Relaxed structures from a DFT study of these cases:
- a 2-atom Sb cluster on Si(100)-(2×1), with one H on each dimer atom
- a single Sb adatom on Si(100)-(2×1), with one H on each dimer atom
- a 3-atom Sb cluster on Si(100)-(2×1), with one H on each dimer atom
- a 4-atom Sb cluster on Si(100)-(2×1), with one H on each dimer atom
- a 5-atom Sb cluster on Si(100)-(2×1), with one H on each dimer atom
- a 6-atom Sb cluster on Si(100)-(2×1), with one H on each dimer atom

They can include metastable forms and reference structures, such as a clean host or a free molecule. Learned potentials proposed many of the starting structures, and made any amorphous part.

A slab (H24Sb4Si56), relaxed in PBEsol with the first 32 atoms held:
84
Lattice="10.8715 0 0 0 10.8715 0 0 0 28.8" pbc="T T F"
H 0.804 0.807 2.006
H 6.238 0.805 2
H 1.911 1.913 2.006
H 7.349 1.916 2
H 3.522 3.525 2.006
H 8.956 3.523 2
H 4.629 4.631 2.006
H 10.066 4.633 2
H 0.802 6.241 2
H 6.24 6.243 2.006
H 7.347 7.349 2.006
H 1.913 7.351 2
H 3.52 8.959 2
H 8.958 8.961 2.006
H 4.631 10.069 2
H 10.064 10.067 2.006
Si -0.001 0.001 2.928
Si 5.434 0.001 2.928
Si 2.716 2.719 2.928
Si 8.152 2.719 2.928
Si -0.001 5.437 2.928
Si 5.434 5.437 2.928
Si 2.716 8.155 2.928
Si 8.152 8.155 2.928
Si 4.076 1.36 4.287
Si 9.511 1.36 4.287
Si 1.358 4.078 4.287
Si 6.793 4.078 4.287
Si 4.076 6.796 4.287
Si 9.511 6.796 4.287
Si 1.358 9.514 4.287
Si 6.793 9.514 4.287
Si 8.129 0.025 5.641
Si 5.458 2.696 5.641
Si 10.847 2.745 5.638
Si 8.178 5.414 5.638
Si 2.692 5.461 5.642
Si 0.023 8.13 5.642
Si 5.409 8.178 5.639
Si 2.74 10.848 5.639
Si 1.358 1.361 6.907
Si 4.075 4.079 6.914
Si 6.794 6.796 6.907
Si 9.512 9.513 6.914
Si 6.793 1.36 7.077
Si 9.518 4.085 7.075
Si 1.357 6.796 7.082
Si 4.069 9.507 7.075
Si 0.003 0.002 8.225
Si 2.712 2.719 8.226
Si 5.435 5.441 8.225
Si 8.152 8.151 8.226
Si 8.16 2.727 8.461
Si 0.002 5.44 8.485
Si 2.713 8.151 8.484
Si 5.427 10.865 8.462
Si 9.588 1.296 9.699
Si 3.999 1.424 9.699
Si 1.437 4.002 9.723
Si 6.729 4.154 9.699
Si 4.152 6.717 9.721
Si 9.435 6.875 9.723
Si 6.858 9.438 9.699
Si 1.279 9.59 9.721
Si 2.208 0.513 10.925
Si 0.508 2.206 10.926
Si 4.947 3.207 10.896
Si 3.259 4.896 10.917
Si 7.639 5.946 10.926
Si 5.947 7.646 10.925
Si 10.329 8.697 10.917
Si 8.641 10.385 10.896
H 2.584 0.138 12.335
H 0.131 2.58 12.336
H 5.316 2.839 12.308
H 2.933 5.225 12.348
H 8.013 5.569 12.336
H 5.571 8.022 12.335
H 10.658 8.371 12.349
H 8.272 10.754 12.308
Sb 0.336 5.774 13.768
Sb 2.327 7.768 13.829
Sb 2.302 5.742 15.793
Sb 0.299 7.741 15.791

A slab (H24Sb4Si56), relaxed in rev-vdW-DF2 with the first 32 atoms held:
84
Lattice="10.8715 0 0 0 10.8715 0 0 0 28.8" pbc="T T F"
H 0.804 0.807 2.006
H 6.238 0.805 2
H 1.911 1.913 2.006
H 7.349 1.916 2
H 3.522 3.525 2.006
H 8.956 3.523 2
H 4.629 4.631 2.006
H 10.066 4.633 2
H 0.802 6.241 2
H 6.24 6.243 2.006
H 7.347 7.349 2.006
H 1.913 7.351 2
H 3.52 8.959 2
H 8.958 8.961 2.006
H 4.631 10.069 2
H 10.064 10.067 2.006
Si -0.001 0.001 2.928
Si 5.434 0.001 2.928
Si 2.716 2.719 2.928
Si 8.152 2.719 2.928
Si -0.001 5.437 2.928
Si 5.434 5.437 2.928
Si 2.716 8.155 2.928
Si 8.152 8.155 2.928
Si 4.076 1.36 4.287
Si 9.511 1.36 4.287
Si 1.358 4.078 4.287
Si 6.793 4.078 4.287
Si 4.076 6.796 4.287
Si 9.511 6.796 4.287
Si 1.358 9.514 4.287
Si 6.793 9.514 4.287
Si 8.131 0.023 5.654
Si 5.456 2.697 5.654
Si 10.849 2.743 5.652
Si 8.176 5.415 5.652
Si 2.694 5.46 5.656
Si 0.021 8.132 5.656
Si 5.411 8.176 5.652
Si 2.738 10.849 5.652
Si 1.358 1.36 6.935
Si 4.074 4.079 6.942
Si 6.794 6.796 6.935
Si 9.512 9.513 6.942
Si 6.793 1.36 7.099
Si 9.519 4.086 7.097
Si 1.357 6.796 7.106
Si 4.068 9.506 7.097
Si 0.002 0.003 8.263
Si 2.713 2.718 8.264
Si 5.436 5.44 8.263
Si 8.151 8.151 8.264
Si 8.161 2.727 8.495
Si 0.002 5.441 8.522
Si 2.713 8.151 8.52
Si 5.426 10.865 8.495
Si 9.586 1.298 9.749
Si 4 1.421 9.75
Si 6.732 4.153 9.749
Si 6.855 9.439 9.75
Si 1.437 4.001 9.774
Si 4.152 6.716 9.772
Si 9.435 6.875 9.774
Si 1.278 9.59 9.772
Si 2.214 0.507 10.994
Si 0.502 2.212 10.995
Si 4.959 3.195 10.965
Si 3.26 4.895 10.98
Si 7.645 5.94 10.995
Si 5.94 7.652 10.994
Si 10.328 8.698 10.98
Si 8.628 10.397 10.965
H 2.602 0.128 12.398
H 0.112 2.587 12.399
H 5.338 2.816 12.371
H 2.931 5.227 12.405
H 8.021 5.551 12.399
H 5.561 8.04 12.398
H 10.661 8.369 12.404
H 8.249 10.776 12.371
Sb 0.33 5.766 13.935
Sb 2.341 7.781 13.992
Sb 2.318 5.736 15.972
Sb 0.295 7.756 15.97

A slab (H24Sb5Si56, net moment 1 μB), relaxed in r2SCAN+rVV10 with the first 32 atoms held:
85
Lattice="10.8715 0 0 0 10.8715 0 0 0 28.8" pbc="T T F"
H 0.804 0.807 2.006
H 6.238 0.805 2
H 1.911 1.913 2.006
H 7.349 1.916 2
H 3.522 3.525 2.006
H 8.956 3.523 2
H 4.629 4.631 2.006
H 10.066 4.633 2
H 0.802 6.241 2
H 6.24 6.243 2.006
H 7.347 7.349 2.006
H 1.913 7.351 2
H 3.52 8.959 2
H 8.958 8.961 2.006
H 4.631 10.069 2
H 10.064 10.067 2.006
Si -0.001 0.001 2.928
Si 5.434 0.001 2.928
Si 2.716 2.719 2.928
Si 8.152 2.719 2.928
Si -0.001 5.437 2.928
Si 5.434 5.437 2.928
Si 2.716 8.155 2.928
Si 8.152 8.155 2.928
Si 4.076 1.36 4.287
Si 9.511 1.36 4.287
Si 1.358 4.078 4.287
Si 6.793 4.078 4.287
Si 4.076 6.796 4.287
Si 9.511 6.796 4.287
Si 1.358 9.514 4.287
Si 6.793 9.514 4.287
Si 8.13 0.025 5.642
Si 5.46 2.696 5.642
Si 10.846 2.744 5.645
Si 8.176 5.413 5.645
Si 2.693 5.459 5.642
Si 0.021 8.13 5.641
Si 5.413 8.177 5.645
Si 2.739 10.851 5.644
Si 1.356 1.361 6.92
Si 4.078 4.078 6.914
Si 6.795 6.794 6.922
Si 9.511 9.512 6.915
Si 6.799 1.366 7.082
Si 9.51 4.079 7.09
Si 1.352 6.79 7.081
Si 4.075 9.515 7.082
Si 10.864 0 8.232
Si 2.719 2.723 8.23
Si 5.436 5.432 8.236
Si 8.157 8.154 8.236
Si 5.44 0.008 8.475
Si 8.154 2.721 8.495
Si 10.868 5.436 8.493
Si 2.71 8.15 8.473
Si 9.593 1.284 9.734
Si 4.007 1.439 9.715
Si 1.434 3.997 9.729
Si 6.713 4.153 9.741
Si 4.144 6.721 9.714
Si 9.435 6.875 9.74
Si 6.871 9.446 9.717
Si 1.278 9.581 9.713
Si 2.227 0.489 10.918
Si 0.532 2.189 10.937
Si 3.222 4.934 10.941
Si 7.617 5.971 10.937
Si 5.92 7.67 10.928
Si 8.658 10.366 10.947
Si 4.919 3.224 10.955
Si 10.367 8.667 10.953
H 2.609 0.104 12.31
H 0.187 2.543 12.337
H 2.849 5.329 12.337
H 5.546 8.043 12.325
H 10.752 8.299 12.349
H 8.266 10.734 12.343
H 5.284 2.843 12.353
H 7.95 5.637 12.353
Sb 8.519 3.144 14.109
Sb 10.338 5.093 14.171
Sb 1.871 3.945 14.957
Sb 9.829 0.931 15.07
Sb 1.645 1.279 15.107

A slab (H24Sb5Si56, net moment 1 μB), relaxed in r2SCAN+rVV10 with the first 32 atoms held:
85
Lattice="10.8715 0 0 0 10.8715 0 0 0 28.8" pbc="T T F"
H 0.804 0.807 2.006
H 6.238 0.805 2
H 1.911 1.913 2.006
H 7.349 1.916 2
H 3.522 3.525 2.006
H 8.956 3.523 2
H 4.629 4.631 2.006
H 10.066 4.633 2
H 0.802 6.241 2
H 6.24 6.243 2.006
H 7.347 7.349 2.006
H 1.913 7.351 2
H 3.52 8.959 2
H 8.958 8.961 2.006
H 4.631 10.069 2
H 10.064 10.067 2.006
Si -0.001 0.001 2.928
Si 5.434 0.001 2.928
Si 2.716 2.719 2.928
Si 8.152 2.719 2.928
Si -0.001 5.437 2.928
Si 5.434 5.437 2.928
Si 2.716 8.155 2.928
Si 8.152 8.155 2.928
Si 4.076 1.36 4.287
Si 9.511 1.36 4.287
Si 1.358 4.078 4.287
Si 6.793 4.078 4.287
Si 4.076 6.796 4.287
Si 9.511 6.796 4.287
Si 1.358 9.514 4.287
Si 6.793 9.514 4.287
Si 8.13 0.025 5.643
Si 5.458 2.697 5.644
Si 10.847 2.741 5.644
Si 8.174 5.413 5.644
Si 2.694 5.462 5.643
Si 0.024 8.132 5.643
Si 5.41 8.178 5.644
Si 2.74 10.848 5.644
Si 1.356 1.356 6.918
Si 4.077 4.082 6.917
Si 6.789 6.794 6.918
Si 9.515 9.515 6.916
Si 6.794 1.361 7.083
Si 9.509 4.076 7.083
Si 1.361 6.799 7.085
Si 4.074 9.512 7.086
Si 2.717 2.719 8.225
Si 5.431 5.439 8.241
Si 8.153 8.155 8.224
Si 0.001 10.87 8.241
Si 5.434 0.001 8.481
Si 8.151 2.718 8.486
Si -0.001 5.438 8.477
Si 2.717 8.155 8.495
Si 9.586 1.283 9.729
Si 3.999 1.44 9.717
Si 1.431 3.999 9.712
Si 6.716 4.153 9.729
Si 4.151 6.722 9.742
Si 9.432 6.87 9.712
Si 6.874 9.438 9.715
Si 1.284 9.59 9.741
Si 2.209 0.523 10.94
Si 0.503 2.219 10.942
Si 4.927 3.221 10.947
Si 3.219 4.917 10.937
Si 7.652 5.942 10.942
Si 5.958 7.649 10.938
Si 10.351 8.658 10.936
Si 8.654 10.365 10.947
H 2.602 0.182 12.34
H 0.133 2.602 12.337
H 5.297 2.841 12.344
H 2.815 5.268 12.334
H 8.035 5.572 12.338
H 5.62 8.046 12.336
H 10.704 8.256 12.333
H 8.273 10.734 12.343
Sb 2.758 8.165 13.668
Sb 4.043 6.193 15.238
Sb 0.698 9.264 15.27
Sb 5.175 8.645 15.456
Sb 3.042 10.6 15.485

A slab (H24Sb5Si56, net moment 1 μB), relaxed in r2SCAN+rVV10 with the first 32 atoms held:
85
Lattice="10.8715 0 0 0 10.8715 0 0 0 28.8" pbc="T T F"
H 0.804 0.807 2.006
H 6.238 0.805 2
H 1.911 1.913 2.006
H 7.349 1.916 2
H 3.522 3.525 2.006
H 8.956 3.523 2
H 4.629 4.631 2.006
H 10.066 4.633 2
H 0.802 6.241 2
H 6.24 6.243 2.006
H 7.347 7.349 2.006
H 1.913 7.351 2
H 3.52 8.959 2
H 8.958 8.961 2.006
H 4.631 10.069 2
H 10.064 10.067 2.006
Si -0.001 0.001 2.928
Si 5.434 0.001 2.928
Si 2.716 2.719 2.928
Si 8.152 2.719 2.928
Si -0.001 5.437 2.928
Si 5.434 5.437 2.928
Si 2.716 8.155 2.928
Si 8.152 8.155 2.928
Si 4.076 1.36 4.287
Si 9.511 1.36 4.287
Si 1.358 4.078 4.287
Si 6.793 4.078 4.287
Si 4.076 6.796 4.287
Si 9.511 6.796 4.287
Si 1.358 9.514 4.287
Si 6.793 9.514 4.287
Si 8.13 0.024 5.642
Si 5.456 2.697 5.644
Si 10.847 2.745 5.645
Si 8.178 5.415 5.644
Si 2.692 5.458 5.643
Si 0.022 8.128 5.642
Si 5.413 8.178 5.644
Si 2.739 10.852 5.643
Si 1.36 1.365 6.919
Si 4.071 4.076 6.919
Si 6.798 6.797 6.919
Si 9.51 9.509 6.913
Si 6.797 1.364 7.08
Si 9.516 4.084 7.088
Si 1.35 6.786 7.085
Si 4.074 9.514 7.081
Si 2.711 2.725 8.246
Si 5.436 5.435 8.227
Si 8.159 8.153 8.24
Si 10.87 10.869 8.22
Si 5.437 0.006 8.474
Si 8.156 2.725 8.481
Si 10.869 5.435 8.509
Si 2.71 8.148 8.471
Si 9.589 1.281 9.709
Si 4.009 1.436 9.72
Si 6.718 4.156 9.724
Si 4.146 6.72 9.707
Si 6.867 9.446 9.715
Si 1.28 9.582 9.708
Si 1.429 3.997 9.763
Si 9.437 6.877 9.753
Si 2.232 0.48 10.926
Si 0.522 2.161 10.937
Si 4.937 3.221 10.948
Si 3.243 4.93 10.943
Si 7.615 5.967 10.934
Si 5.919 7.666 10.928
Si 10.358 8.688 10.946
Si 8.65 10.38 10.935
H 2.597 0.101 12.323
H 5.314 2.85 12.344
H 2.916 5.336 12.346
H 5.543 8.034 12.325
H 10.742 8.359 12.35
H 8.278 10.764 12.329
H 0.144 2.442 12.35
H 7.918 5.608 12.354
Sb 10.809 5.261 13.163
Sb 8.699 4.003 14.637
Sb 1.855 4.132 14.912
Sb 9.498 6.6 15.33
Sb 10.591 4.363 16.76

A slab (H24Sb5Si56, net moment 1 μB), relaxed in r2SCAN+rVV10 with the first 32 atoms held:
85
Lattice="10.8715 0 0 0 10.8715 0 0 0 28.8" pbc="T T F"
H 0.804 0.807 2.006
H 6.238 0.805 2
H 1.911 1.913 2.006
H 7.349 1.916 2
H 3.522 3.525 2.006
H 8.956 3.523 2
H 4.629 4.631 2.006
H 10.066 4.633 2
H 0.802 6.241 2
H 6.24 6.243 2.006
H 7.347 7.349 2.006
H 1.913 7.351 2
H 3.52 8.959 2
H 8.958 8.961 2.006
H 4.631 10.069 2
H 10.064 10.067 2.006
Si -0.001 0.001 2.928
Si 5.434 0.001 2.928
Si 2.716 2.719 2.928
Si 8.152 2.719 2.928
Si -0.001 5.437 2.928
Si 5.434 5.437 2.928
Si 2.716 8.155 2.928
Si 8.152 8.155 2.928
Si 4.076 1.36 4.287
Si 9.511 1.36 4.287
Si 1.358 4.078 4.287
Si 6.793 4.078 4.287
Si 4.076 6.796 4.287
Si 9.511 6.796 4.287
Si 1.358 9.514 4.287
Si 6.793 9.514 4.287
Si 8.126 0.024 5.646
Si 5.457 2.694 5.644
Si 10.847 2.742 5.641
Si 8.174 5.416 5.643
Si 2.694 5.459 5.644
Si 0.019 8.133 5.643
Si 5.414 8.179 5.644
Si 2.745 10.85 5.642
Si 1.363 1.362 6.91
Si 4.074 4.073 6.92
Si 6.795 6.8 6.921
Si 9.506 9.511 6.92
Si 6.787 1.356 7.089
Si 9.506 4.074 7.079
Si 1.357 6.798 7.08
Si 4.087 9.522 7.085
Si 0.005 0.002 8.218
Si 2.717 2.713 8.238
Si 5.438 5.434 8.229
Si 8.145 8.161 8.249
Si 5.437 0.003 8.51
Si 8.145 2.716 8.482
Si 10.864 5.433 8.472
Si 2.725 8.162 8.469
Si 9.592 1.282 9.704
Si 1.423 4.005 9.713
Si 6.715 4.152 9.73
Si 4.152 6.726 9.706
Si 9.434 6.859 9.72
Si 1.292 9.591 9.706
Si 3.991 1.434 9.752
Si 6.873 9.444 9.768
Si 2.182 0.514 10.946
Si 0.489 2.221 10.934
Si 4.897 3.257 10.934
Si 3.201 4.955 10.924
Si 5.938 7.63 10.946
Si 10.396 8.635 10.921
Si 8.721 10.346 10.932
Si 7.648 5.936 10.952
H 0.101 2.594 12.328
H 2.833 5.331 12.321
H 8.021 5.561 12.349
H 5.523 7.958 12.347
H 10.773 8.273 12.319
H 8.462 10.724 12.347
H 2.513 0.133 12.351
H 5.243 2.953 12.358
Sb 5.601 0.064 13.198
Sb 7.179 2.168 14.333
Sb 6.944 9.022 14.796
Sb 4.735 1.498 15.527
Sb 7.164 0.359 16.557

A slab (H24Sb5Si56, net moment 1 μB), relaxed in r2SCAN+rVV10 with the first 32 atoms held:
85
Lattice="10.8715 0 0 0 10.8715 0 0 0 28.8" pbc="T T F"
H 0.804 0.807 2.006
H 6.238 0.805 2
H 1.911 1.913 2.006
H 7.349 1.916 2
H 3.522 3.525 2.006
H 8.956 3.523 2
H 4.629 4.631 2.006
H 10.066 4.633 2
H 0.802 6.241 2
H 6.24 6.243 2.006
H 7.347 7.349 2.006
H 1.913 7.351 2
H 3.52 8.959 2
H 8.958 8.961 2.006
H 4.631 10.069 2
H 10.064 10.067 2.006
Si -0.001 0.001 2.928
Si 5.434 0.001 2.928
Si 2.716 2.719 2.928
Si 8.152 2.719 2.928
Si -0.001 5.437 2.928
Si 5.434 5.437 2.928
Si 2.716 8.155 2.928
Si 8.152 8.155 2.928
Si 4.076 1.36 4.287
Si 9.511 1.36 4.287
Si 1.358 4.078 4.287
Si 6.793 4.078 4.287
Si 4.076 6.796 4.287
Si 9.511 6.796 4.287
Si 1.358 9.514 4.287
Si 6.793 9.514 4.287
Si 8.131 0.021 5.643
Si 5.459 2.695 5.643
Si 10.849 2.744 5.644
Si 8.179 5.413 5.644
Si 2.688 5.461 5.641
Si 0.019 8.133 5.645
Si 5.413 8.177 5.642
Si 2.738 10.851 5.645
Si 1.356 1.363 6.922
Si 4.067 4.075 6.91
Si 6.801 6.799 6.916
Si 9.51 9.513 6.925
Si 6.8 1.36 7.081
Si 9.522 4.085 7.087
Si 1.347 6.79 7.084
Si 4.072 9.509 7.079
Si 10.866 0.009 8.239
Si 2.713 2.721 8.24
Si 5.429 5.438 8.21
Si 8.16 8.147 8.247
Si 8.167 2.721 8.477
Si 0 5.438 8.51
Si 2.706 8.149 8.475
Si 5.436 10.869 8.47
Si 9.597 1.3 9.742
Si 4.005 1.425 9.712
Si 6.716 4.151 9.687
Si 4.147 6.717 9.704
Si 6.867 9.444 9.717
Si 1.275 9.584 9.717
Si 1.438 4 9.756
Si 9.434 6.867 9.771
Si 2.218 0.492 10.928
Si 4.957 3.203 10.918
Si 3.272 4.908 10.932
Si 7.594 5.945 10.925
Si 5.917 7.662 10.924
Si 8.643 10.387 10.944
Si 0.524 2.2 10.985
Si 10.35 8.692 10.953
H 2.598 0.107 12.32
H 5.344 2.84 12.313
H 2.981 5.274 12.348
H 7.872 5.533 12.33
H 5.54 8.023 12.324
H 8.263 10.752 12.342
H 10.736 8.384 12.366
Sb 0.03 5.413 12.925
Sb 0.122 2.615 13.557
H 1.828 2.66 13.733
Sb 9.408 6.534 15.078
Sb 1.375 6.616 15.119
Sb 10.864 4.596 16.502

A slab (H24Sb5Si56, net moment 1 μB), relaxed in PBEsol with the first 32 atoms held:
85
Lattice="10.8715 0 0 0 10.8715 0 0 0 28.8" pbc="T T F"
H 0.804 0.807 2.006
H 6.238 0.805 2
H 1.911 1.913 2.006
H 7.349 1.916 2
H 3.522 3.525 2.006
H 8.956 3.523 2
H 4.629 4.631 2.006
H 10.066 4.633 2
H 0.802 6.241 2
H 6.24 6.243 2.006
H 7.347 7.349 2.006
H 1.913 7.351 2
H 3.52 8.959 2
H 8.958 8.961 2.006
H 4.631 10.069 2
H 10.064 10.067 2.006
Si -0.001 0.001 2.928
Si 5.434 0.001 2.928
Si 2.716 2.719 2.928
Si 8.152 2.719 2.928
Si -0.001 5.437 2.928
Si 5.434 5.437 2.928
Si 2.716 8.155 2.928
Si 8.152 8.155 2.928
Si 4.076 1.36 4.287
Si 9.511 1.36 4.287
Si 1.358 4.078 4.287
Si 6.793 4.078 4.287
Si 4.076 6.796 4.287
Si 9.511 6.796 4.287
Si 1.358 9.514 4.287
Si 6.793 9.514 4.287
Si 8.128 0.026 5.639
Si 5.46 2.695 5.639
Si 10.845 2.744 5.641
Si 8.176 5.413 5.642
Si 2.692 5.461 5.639
Si 0.023 8.13 5.638
Si 5.411 8.178 5.642
Si 2.74 10.849 5.641
Si 1.357 1.361 6.912
Si 4.077 4.077 6.908
Si 6.794 6.796 6.915
Si 9.512 9.513 6.908
Si 6.798 1.365 7.076
Si 9.511 4.078 7.082
Si 1.353 6.792 7.075
Si 4.076 9.514 7.078
Si 10.867 0.001 8.224
Si 2.717 2.722 8.223
Si 5.434 5.433 8.227
Si 8.156 8.156 8.227
Si 5.439 0.006 8.467
Si 8.154 2.719 8.481
Si 10.87 5.436 8.479
Si 2.711 8.151 8.466
Si 9.592 1.286 9.717
Si 4.005 1.437 9.704
Si 1.431 3.998 9.714
Si 6.716 4.151 9.72
Si 4.143 6.721 9.705
Si 9.437 6.873 9.719
Si 6.871 9.448 9.706
Si 1.281 9.584 9.704
Si 2.214 0.504 10.905
Si 0.522 2.197 10.925
Si 4.921 3.226 10.928
Si 3.227 4.924 10.92
Si 7.619 5.97 10.91
Si 5.928 7.663 10.908
Si 10.364 8.666 10.928
Si 8.667 10.362 10.925
H 2.581 0.138 12.324
H 0.167 2.557 12.342
H 5.293 2.853 12.34
H 2.856 5.289 12.343
H 7.96 5.632 12.342
H 5.558 8.032 12.319
H 10.738 8.292 12.338
H 8.3 10.73 12.344
Sb 8.442 3.202 13.979
Sb 10.274 5.141 14.051
Sb 1.776 3.978 14.837
Sb 1.584 1.306 14.936
Sb 9.769 1.022 14.957

A slab (H24Sb5Si56, net moment 1 μB), relaxed in rev-vdW-DF2 with the first 32 atoms held:
85
Lattice="10.8715 0 0 0 10.8715 0 0 0 28.8" pbc="T T F"
H 0.804 0.807 2.006
H 6.238 0.805 2
H 1.911 1.913 2.006
H 7.349 1.916 2
H 3.522 3.525 2.006
H 8.956 3.523 2
H 4.629 4.631 2.006
H 10.066 4.633 2
H 0.802 6.241 2
H 6.24 6.243 2.006
H 7.347 7.349 2.006
H 1.913 7.351 2
H 3.52 8.959 2
H 8.958 8.961 2.006
H 4.631 10.069 2
H 10.064 10.067 2.006
Si -0.001 0.001 2.928
Si 5.434 0.001 2.928
Si 2.716 2.719 2.928
Si 8.152 2.719 2.928
Si -0.001 5.437 2.928
Si 5.434 5.437 2.928
Si 2.716 8.155 2.928
Si 8.152 8.155 2.928
Si 4.076 1.36 4.287
Si 9.511 1.36 4.287
Si 1.358 4.078 4.287
Si 6.793 4.078 4.287
Si 4.076 6.796 4.287
Si 9.511 6.796 4.287
Si 1.358 9.514 4.287
Si 6.793 9.514 4.287
Si 8.13 0.024 5.652
Si 5.459 2.697 5.652
Si 10.847 2.742 5.656
Si 8.175 5.414 5.656
Si 2.694 5.459 5.652
Si 0.021 8.131 5.651
Si 5.413 8.176 5.655
Si 2.738 10.852 5.654
Si 1.356 1.361 6.942
Si 4.077 4.079 6.935
Si 6.795 6.795 6.943
Si 9.511 9.512 6.934
Si 6.799 1.366 7.098
Si 9.51 4.079 7.106
Si 1.352 6.79 7.097
Si 4.075 9.515 7.099
Si 10.864 -0.001 8.261
Si 2.719 2.724 8.261
Si 5.435 5.433 8.266
Si 8.156 8.155 8.266
Si 5.44 0.008 8.499
Si 8.153 2.721 8.519
Si 10.868 5.436 8.517
Si 2.71 8.149 8.498
Si 1.28 9.579 9.75
Si 9.59 1.285 9.769
Si 4.01 1.437 9.751
Si 1.433 4 9.765
Si 6.715 4.151 9.776
Si 4.141 6.723 9.752
Si 9.437 6.874 9.774
Si 6.868 9.449 9.753
Si 2.229 0.488 10.963
Si 0.528 2.192 10.98
Si 4.923 3.221 11.001
Si 3.22 4.935 10.99
Si 7.619 5.97 10.98
Si 5.917 7.673 10.975
Si 10.37 8.664 11
Si 8.656 10.368 10.994
H 2.616 0.099 12.365
H 0.167 2.559 12.383
H 5.296 2.834 12.406
H 2.844 5.328 12.396
H 7.963 5.628 12.402
H 5.537 8.053 12.38
H 10.758 8.287 12.404
H 8.261 10.741 12.399
Sb 8.504 3.138 14.206
Sb 10.346 5.102 14.273
Sb 1.888 3.937 15.064
Sb 9.841 0.916 15.175
Sb 1.679 1.244 15.209

A slab (H24Sb5Si56, net moment 1 μB), relaxed in PBEsol with the first 32 atoms held:
85
Lattice="10.8715 0 0 0 10.8715 0 0 0 28.8" pbc="T T F"
H 0.804 0.807 2.006
H 6.238 0.805 2
H 1.911 1.913 2.006
H 7.349 1.916 2
H 3.522 3.525 2.006
H 8.956 3.523 2
H 4.629 4.631 2.006
H 10.066 4.633 2
H 0.802 6.241 2
H 6.24 6.243 2.006
H 7.347 7.349 2.006
H 1.913 7.351 2
H 3.52 8.959 2
H 8.958 8.961 2.006
H 4.631 10.069 2
H 10.064 10.067 2.006
Si -0.001 0.001 2.928
Si 5.434 0.001 2.928
Si 2.716 2.719 2.928
Si 8.152 2.719 2.928
Si -0.001 5.437 2.928
Si 5.434 5.437 2.928
Si 2.716 8.155 2.928
Si 8.152 8.155 2.928
Si 4.076 1.36 4.287
Si 9.511 1.36 4.287
Si 1.358 4.078 4.287
Si 6.793 4.078 4.287
Si 4.076 6.796 4.287
Si 9.511 6.796 4.287
Si 1.358 9.514 4.287
Si 6.793 9.514 4.287
Si 8.129 0.025 5.639
Si 5.456 2.696 5.641
Si 10.846 2.745 5.641
Si 8.178 5.413 5.641
Si 2.692 5.46 5.64
Si 0.023 8.127 5.639
Si 5.412 8.178 5.641
Si 2.74 10.851 5.64
Si 1.36 1.365 6.912
Si 4.07 4.076 6.914
Si 6.798 6.797 6.913
Si 9.509 9.508 6.906
Si 6.795 1.363 7.074
Si 9.515 4.083 7.081
Si 1.351 6.787 7.079
Si 4.075 9.514 7.075
Si 2.709 2.725 8.239
Si 5.435 5.436 8.22
Si 8.161 8.149 8.232
Si 10.87 10.869 8.212
Si 5.436 0.004 8.467
Si 8.154 2.723 8.47
Si 10.869 5.435 8.493
Si 2.712 8.149 8.463
Si 9.588 1.282 9.695
Si 4.007 1.436 9.707
Si 1.424 4.001 9.748
Si 6.717 4.154 9.709
Si 4.147 6.721 9.7
Si 9.442 6.872 9.739
Si 6.868 9.442 9.702
Si 1.282 9.584 9.696
Si 2.225 0.487 10.911
Si 0.521 2.165 10.917
Si 4.931 3.225 10.926
Si 3.24 4.926 10.924
Si 7.621 5.962 10.915
Si 5.929 7.658 10.913
Si 10.356 8.688 10.921
Si 8.655 10.375 10.914
H 2.592 0.11 12.32
H 0.146 2.476 12.343
H 5.307 2.857 12.337
H 5.556 8.028 12.323
H 10.733 8.34 12.34
H 8.284 10.756 12.322
H 2.907 5.314 12.352
H 7.935 5.592 12.353
Sb 10.85 5.311 12.929
Sb 8.759 4.099 14.464
Sb 1.915 4.228 14.674
Sb 9.607 6.684 15.123
Sb 10.688 4.447 16.55

A slab (H24Sb5Si56, net moment 1 μB), relaxed in rev-vdW-DF2 with the first 32 atoms held:
85
Lattice="10.8715 0 0 0 10.8715 0 0 0 28.8" pbc="T T F"
H 0.804 0.807 2.006
H 6.238 0.805 2
H 1.911 1.913 2.006
H 7.349 1.916 2
H 3.522 3.525 2.006
H 8.956 3.523 2
H 4.629 4.631 2.006
H 10.066 4.633 2
H 0.802 6.241 2
H 6.24 6.243 2.006
H 7.347 7.349 2.006
H 1.913 7.351 2
H 3.52 8.959 2
H 8.958 8.961 2.006
H 4.631 10.069 2
H 10.064 10.067 2.006
Si -0.001 0.001 2.928
Si 5.434 0.001 2.928
Si 2.716 2.719 2.928
Si 8.152 2.719 2.928
Si -0.001 5.437 2.928
Si 5.434 5.437 2.928
Si 2.716 8.155 2.928
Si 8.152 8.155 2.928
Si 4.076 1.36 4.287
Si 9.511 1.36 4.287
Si 1.358 4.078 4.287
Si 6.793 4.078 4.287
Si 4.076 6.796 4.287
Si 9.511 6.796 4.287
Si 1.358 9.514 4.287
Si 6.793 9.514 4.287
Si 8.13 0.023 5.652
Si 5.455 2.698 5.654
Si 10.848 2.744 5.655
Si 8.177 5.415 5.654
Si 2.692 5.458 5.653
Si 0.021 8.128 5.652
Si 5.414 8.177 5.654
Si 2.739 10.853 5.653
Si 1.36 1.365 6.94
Si 4.07 4.076 6.94
Si 6.798 6.798 6.941
Si 9.51 9.509 6.934
Si 6.797 1.364 7.096
Si 9.516 4.085 7.104
Si 1.35 6.785 7.101
Si 4.074 9.514 7.097
Si 10.87 10.869 8.25
Si 2.711 2.725 8.277
Si 5.435 5.435 8.257
Si 8.159 8.152 8.271
Si 5.437 0.005 8.499
Si 8.156 2.725 8.505
Si 10.869 5.435 8.534
Si 2.709 8.148 8.495
Si 9.588 1.283 9.745
Si 4.144 6.721 9.745
Si 1.282 9.581 9.744
Si 4.011 1.434 9.757
Si 1.428 3.998 9.8
Si 6.72 4.154 9.758
Si 9.439 6.876 9.791
Si 6.865 9.447 9.753
Si 2.235 0.476 10.974
Si 0.52 2.163 10.983
Si 4.942 3.218 10.994
Si 3.242 4.931 10.989
Si 7.617 5.964 10.98
Si 5.915 7.669 10.976
Si 10.36 8.688 10.991
Si 8.647 10.385 10.982
H 2.608 0.089 12.379
H 0.133 2.456 12.403
H 5.327 2.841 12.398
H 2.91 5.34 12.403
H 7.926 5.591 12.407
H 5.532 8.044 12.381
H 10.754 8.351 12.403
H 8.268 10.778 12.385
Sb 10.824 5.279 13.204
Sb 8.688 3.998 14.673
Sb 1.882 4.155 14.975
Sb 9.489 6.614 15.393
Sb 10.59 4.349 16.824
